Relaxed structures from a DFT study of the gas-phase protolysis Al(CH3)(NH2)Cl + NH3 → Al(NH2)2Cl + CH4

They can include metastable forms and fragments. Learned potentials proposed many of the starting structures.

A free molecule (1 Al, 1 C, 1 Cl, 5 H and 1 N atoms, singlet), relaxed in ωB97X-D3(BJ):
9
pbc="F F F"
Al -0.371 -0.421 0.242
C 0.804 -0.145 -1.27
H 1.283 0.847 -1.254
H 1.601 -0.907 -1.291
H 0.25 -0.24 -2.218
Cl -1.408 -2.24 0.46
N -0.657 0.776 1.503
H -1.268 0.64 2.293
H -0.235 1.69 1.535

The reactants' complex (1 Al, 1 C, 1 Cl, 8 H and 2 N atoms, singlet), relaxed in ωB97X-D3(BJ):
13
pbc="F F F"
Al 0.52 -0.186 -0.091
C 0.511 1.614 0.671
H -0.246 1.729 1.468
H 0.311 2.39 -0.087
H 1.487 1.858 1.122
Cl 1.745 -0.522 -1.837
N 0.409 -1.618 0.993
H 0.342 -1.533 1.996
H 0.836 -2.503 0.765
N -1.251 -0.279 -1.111
H -1.31 0.424 -1.843
H -1.304 -1.194 -1.551
H -2.052 -0.18 -0.494
